Calculated properties

PBEsol ΔSCF on r²SCAN+rVV10 geometries gives a surface Al atom (bonded to 3 N, and to C of the adsorbate; 0.1 Å below the adsorbate-free surface's top heavy atom) beside reacted SiMe4 (split into C3H9Si (on Al and N) and CH3 (on Al)) on bare AlN (10-10) substrate (θ = 1.08 nm⁻²) (remark: its lab check passed, but had no case like this; its calibration, in a metal, may not carry over; other products may be lower) an Al 2p3/2 BE (vs. E_vac of the adsorbate-free surface, one-point calibration to experiment) of 78.13 eV.
HSE06 ΔSCF on r²SCAN+rVV10 geometries predicts that a surface Al atom (bonded to 5 O, and to O of the adsorbate; 2.0 Å below the adsorbate-free surface's top heavy atom) beside intact adsorbed MeOH on amorphous Al2O3 with 7.2 OH groups/nm² (θ = 0.90 nm⁻²) (remark: one small patch, and a learned potential made the glass; the surface is metastable, as it has a lower form; its calibration, in a metal, may not carry over) has an Al 2p3/2 BE (vs. E_vac of the adsorbate-free surface, one-point calibration to experiment) of 79.93 eV.
r²SCAN ΔSCF on r²SCAN+rVV10 geometries predicts that an Al atom (bonded to 3 N, and to Ni of the surface) of intact adsorbed Al(NMe2)3 on bare NiAl (110) substrate (θ = 1.08 nm⁻²) (remark: its lab check passed, but had no case like this; its calibration, in a metal, may not carry over) has an EB(Al 2p3/2) (EF = 0, calibrated to one experimental line) of 72.92 eV.
RPBE ΔSCF on r²SCAN+rVV10 geometries gives a surface Al atom (bonded to 6 Ru and 4 Al, and to Ru of the adsorbate; level with the adsorbate-free surface's top heavy atom; one of 2 alike) beside intact adsorbed (2,4-dimethylpentadienyl)(ethylcyclopentadienyl)ruthenium on bare RuAl (110) substrate (θ = 1.00 nm⁻²) (remark: its lab check passed, but had no case like this; partly dissociated, with a bond stretched by over 18%; its calibration, in a metal, may not carry over) an EB(Al 2p3/2) (EF = 0, calibrated to one experimental line) of 71.79 eV.